Computed values

We ran SCAN+rVV10 on a (101̄0) slab of KSrSb [P6₃/mmc, #194] (5.0 Å film) and found that its work function φ is 3.33 eV.
When the (11-20) surface of SrZn2In [R3m] (4.4 Å film) is calculated with rev-vdW-DF2, the work function φ is 3.76 eV.
When a (101) slab of PtAu₄ [I4/m, #87] (6.9 Å film) is calculated with BEEF-vdW, the work function φ is 5.43 eV.
When the (010) surface of IrSnTe4 [C2/m] (6.1 Å film) is calculated with optB88-vdW, the work function φ is 4.93 eV.
When a (112̄0) slab of Fe₄PtNi₃ [R3m, #160] (3.8 Å film) is calculated with DFT-PBEsol, the work function φ is 4.56 eV.
We ran DFT-r2SCAN on a (111) slab of MgGa₃ [Pm3̄m, #221] (11.9 Å film) (remark: doubtful) and found that its work function φ is 3.93 eV.
When a (101) slab of Ti₄FeZn [P4/mmm, #123] (11.3 Å film) is calculated with DFT-HSE06, the work function φ is 3.16 eV.
When a (112̄0) slab of BaLaNi₂As₂ [P3̄m1, #164] (6.2 Å film) is calculated with DFT-PBEsol, the work function φ is 3.39 eV.
We ran DFT-r2SCAN on a (100) slab of MgGa₅ [C2/m, #12] (9.1 Å film) and found that its work function φ is 4.13 eV.
When a (001) slab of ScZnSn [Pnma, #62] (12.3 Å film) is calculated with DFT (LDA), the work function φ is 4.13 eV.
We ran DFT-r2SCAN on a (100) slab of LaMnTiGe₂ [I4̄m2, #119] (4.1 Å film) (remark: doubtful) and found that its work function φ is 3.51 eV.
When a (110) slab of YZr₄Ru₅ [P4/mmm, #123] (4.6 Å film) is calculated with DFT-PBEsol, the work function φ is 4.00 eV.
When the (100) surface of In3SbTe2 [Immm] (8.6 Å film) is calculated with SCAN+rVV10, the work function φ is 4.58 eV.
We ran DFT-HSE06 on the (010) surface of MgPd3P [P21/m] (7.8 Å film) and found that its work function φ is 4.59 eV.
We ran DFT-HSE06 on a (101) slab of TaWSi₄ [P4/mmm, #123] (12.0 Å film) and found that its work function φ is 5.08 eV.
When the (010) surface of IrRhAl4 [C2/m] (5.4 Å film) is calculated with optB88-vdW, the work function φ is 4.95 eV.
When a (110) slab of Ir₃Ni [P4/mmm, #123] (5.7 Å film) is calculated with vdW-DF-cx, the work function φ is 5.24 eV.
When the (111) surface of Ti6In2O [Fm-3m] (9.5 Å film) is calculated with DFT-r2SCAN, the work function φ is 4.51 eV.
When the (010) surface of Hf2TiCrC4 [C2/m] (7.8 Å film) is calculated with DFT-HSE06 (remark: doubtful), the work function φ is 3.59 eV.
When a (101̄0) slab of Hf₂GaN [P6₃/mmc, #194] (8.3 Å film) is calculated with DFT-HSE06, the work function φ is 3.98 eV.
When a (100) slab of LaCoSb₂ [P4/nmm, #129] (10.9 Å film) is calculated with DFT-PBEsol, the work function φ is 3.90 eV.
We ran DFT (LDA) on the (110) surface of TiNi4 [I4/m] (7.9 Å film) and found that its work function φ is 4.72 eV.
We ran DFT-HSE06 on the (10-10) surface of Sc2HfB6 [P6/mmm] (4.7 Å film) (remark: doubtful) and found that its work function φ is 4.17 eV.
When the (10-10) surface of Li2BaMg2Si2 [R-3m] (3.9 Å film) is calculated with BLYP (remark: doubtful), the work function φ is 1.60 eV.